formula	functional	remark	electronic dielectric constant	static dielectric constant κ
non-crystalline Hf<sub>0.6</sub>Y<sub>0.16</sub>Zr<sub>0.16</sub>Mg<sub>0.08</sub>O<sub>1.84</sub>	r2SCAN+rVV10	a learned potential made the glass	4.30	21.4
non-crystalline Si<sub>0.56</sub>Mg<sub>0.44</sub>O<sub>1.56</sub>	r2SCAN+rVV10	a learned potential made the glass	2.52	6.74
non-crystalline Si<sub>0.74</sub>Sr<sub>0.26</sub>O<sub>1.74</sub>	r2SCAN+rVV10	a learned potential made the glass	2.44	6.66
amorphous Si20In13Te67	r2SCAN+rVV10	a learned potential made the glass	9.95	15.3
non-crystalline Ta<sub>0.51</sub>Si<sub>0.35</sub>Hf<sub>0.14</sub>O<sub>2.255</sub>	r2SCAN+rVV10	a learned potential made the glass; the cells have voids	3.33	11.0
melt-quenched amorphous Hf<sub>0.85</sub>Lu<sub>0.09</sub>Sr<sub>0.06</sub>O<sub>0.758</sub>N<sub>0.758</sub>	r2SCAN+rVV10	a learned potential made the glass	5.86	25.3
non-crystalline In<sub>0.5</sub>Ga<sub>0.3</sub>Ge<sub>0.2</sub>O<sub>1.6</sub>	r2SCAN+rVV10	a learned potential made the glass	3.97	13.6
non-crystalline SiBO<sub>x</sub>N<sub>y</sub> (Si:B = 58:42, O:N = 82:18)	r2SCAN+rVV10	a learned potential made the glass	2.40	4.25
non-crystalline As<sub>34</sub>Ge<sub>15</sub>Se<sub>51</sub>	r2SCAN+rVV10	a learned potential made the glass	8.25	11.3
amorphous Hf91Si9 oxynitride with 22% N	r2SCAN+rVV10	a learned potential made the glass	4.79	21.0
non-crystalline HfSiO<sub>x</sub>N<sub>y</sub> (Hf:Si = 87:13, O:N = 93:7)	r2SCAN+rVV10	a learned potential made the glass	4.37	19.2
non-crystalline Ta<sub>0.69</sub>Al<sub>0.26</sub>Ga<sub>0.05</sub>O<sub>2.19</sub>	r2SCAN+rVV10	a learned potential made the glass	3.91	15.8
non-crystalline Al<sub>0.6</sub>Ti<sub>0.4</sub>O<sub>1.7</sub>	r2SCAN+rVV10	a learned potential made the glass	3.90	15.6
non-crystalline Ti<sub>0.88</sub>La<sub>0.12</sub>O<sub>1.94</sub>	r2SCAN+rVV10	a learned potential made the glass	5.37	31.6
amorphous Zr54Y46 oxynitride with 5% N	r2SCAN+rVV10	a learned potential made the glass	4.39	20.9
non-crystalline Si–H (58 at.% Si and 42 at.% H, 2.048 g/cm3)	r2SCAN+rVV10	a learned potential made the glass	9.98	11.9
non-crystalline Si<sub>0.61</sub>Al<sub>0.27</sub>B<sub>0.12</sub>O<sub>1.805</sub>	r2SCAN+rVV10	a learned potential made the glass	2.26	4.54
non-crystalline Al<sub>0.61</sub>Li<sub>0.2</sub>Sr<sub>0.19</sub>O<sub>1.205</sub>	r2SCAN+rVV10	a learned potential made the glass	2.76	9.17
amorphous B46Al28Si26 oxynitride with 50% N	r2SCAN+rVV10	a learned potential made the glass	3.08	6.61
non-crystalline silicon-nitrogen-hydrogen (40 at.% Si, 50 at.% N and 10 at.% H, 2.869 g/cm3)	r2SCAN+rVV10	a learned potential made the glass	4.39	8.61
non-crystalline Zn<sub>0.62</sub>In<sub>0.38</sub>O<sub>1.19</sub>	r2SCAN+rVV10	a learned potential made the glass	4.49	13.4
non-crystalline Al<sub>0.57</sub>Zn<sub>0.37</sub>Si<sub>0.06</sub>O<sub>1.345</sub>	r2SCAN+rVV10	a learned potential made the glass	3.04	9.36
non-crystalline SiAlCaO<sub>x</sub>N<sub>y</sub> (Si:Al:Ca = 41:38:21, O:N = 50:50)	r2SCAN+rVV10	a learned potential made the glass	3.48	9.73
non-crystalline HfZrAlO<sub>x</sub>N<sub>y</sub> (Hf:Zr:Al = 50:34:16, O:N = 77:23)	r2SCAN+rVV10	a learned potential made the glass	4.98	21.6
non-crystalline Zr<sub>0.54</sub>Hf<sub>0.27</sub>Ti<sub>0.19</sub>O<sub>2</sub>	r2SCAN+rVV10	a learned potential made the glass	4.78	22.4
non-crystalline Sn<sub>0.71</sub>In<sub>0.29</sub>O<sub>1.86</sub>	r2SCAN+rVV10	a learned potential made the glass	4.42	16.3
amorphous Hf55Y36Al9 oxide	r2SCAN+rVV10	a learned potential made the glass	4.08	19.3
amorphous Zn40B24Ge18Si18 oxide	r2SCAN+rVV10	a learned potential made the glass	2.90	7.85
non-crystalline Si<sub>0.66</sub>Zn<sub>0.34</sub>O<sub>1.66</sub>	r2SCAN+rVV10	a learned potential made the glass	2.47	6.24
non-crystalline HfSiO<sub>x</sub>N<sub>y</sub> (Hf:Si = 87:13, O:N = 69:31)	r2SCAN+rVV10	a learned potential made the glass	5.13	22.3
non-crystalline Sn<sub>0.31</sub>Zn<sub>0.3</sub>Mg<sub>0.24</sub>Ga<sub>0.15</sub>O<sub>1.385</sub>	r2SCAN+rVV10	a learned potential made the glass	3.85	13.8
non-crystalline Si–B–C–H (8 at.% Si, 23 at.% B, 43 at.% C and 26 at.% H, 2.093 g/cm3)	r2SCAN+rVV10	a learned potential made the glass	7.39	10.5